When the reaction Zn* + TiCl4(g) → [1 Ti in Zn's place, with 2 Cl adsorbed]* + ZnCl2(g) at a top Zn atom (originally bonded to 3 O) on clean (10-10) facet of wurtzite-structure ZnO (simulation cell with a 1.34 nm² cross-section parallel to the surface) is calculated with HSE06-D3(BJ)//r2SCAN+rVV10 (remark: not checked against measurements), the energy of reaction for the conversion is -2.88 eV.
When the reaction Ti* + SiCl4(g) → [1 Si in Ti's place]* + TiCl4(g) at a top Ti atom (originally bonded to 5 O) on pristine rutile TiO2(110) (simulation cell with a 1.15 nm² cross-section parallel to the surface) is calculated with r2SCAN+rVV10 (remark: not checked against measurements; sensitive to the slab's thickness), the energy of reaction for the conversion is -0.17 eV.
When the reaction Hf* + ZrCl4(g) → [1 Zr in Hf's place]* + HfCl4(g) at a top Hf atom (originally bonded to 5 O) on clean a-HfO2 (simulation cell with a 1.19 nm² cross-section parallel to the surface) is calculated with r2SCAN+rVV10 (remark: not checked against measurements; one patch of a glass that a learned potential made), the energy of reaction for the conversion is 0.01 eV.
When the reaction Zr* + SiF4(g) → [1 Si in Zr's place]* + ZrF4(g) at a top Zr atom (originally bonded to 6 O) on pristine monoclinic ZrO2(-111) (simulation cell with a 1.33 nm² cross-section parallel to the surface) is calculated with ωB97M-V//r2SCAN+rVV10 (remark: not checked against measurements), the energy of reaction for the conversion is 2.37 eV.
When the reaction In* + WF6(g) → [1 W in In's place, with 3 F adsorbed]* + InF3(g) at a top In atom (originally bonded to 5 O) on bare bixbyite In2O3(111) (1.78 nm² cell) is calculated with HSE06-D3(BJ)//r2SCAN+rVV10 (remark: not checked against measurements), the energy of reaction for the conversion is -0.52 eV.
We ran RPBE//r2SCAN+rVV10 on the reaction Al* + WF6(g) → [1 W in Al's place, with 3 F adsorbed]* + AlF3(g) at a top Al atom (originally bonded to 3 O) on bare (0001) surface of α-Al2O3 (simulation cell with a 1.37 nm² cross-section parallel to the surface) (remark: not checked against measurements; the new atom lies far from the old one's site) and found that its energy of reaction for the conversion is -3.77 eV.
When the reaction Y* + SiF4(g) → [1 Si in Y's place, with 1 F adsorbed]* + YF3(g) at a top Y atom (originally bonded to 5 O) on clean bixbyite Y2O3(111) (simulation cell with a 1.94 nm² cross-section parallel to the surface) is calculated with RPBE//r2SCAN+rVV10 (remark: not checked against measurements), the energy of reaction for the conversion is 0.05 eV.
We ran HSE06-D3(BJ)//r2SCAN+rVV10 on the reaction Si* + TiF4(g) → [1 Ti in Si's place]* + SiF4(g) at a top Si atom (originally bonded to 4 O) on amorphous SiO2 with 1.4 free OH per nm² (1.45 nm² cell) (remark: not checked against measurements; one patch of a glass that a learned potential made; the site is in a strained three-membered ring; the surface is metastable, as it has a lower form) and found that its energy of reaction for the conversion is -0.46 eV.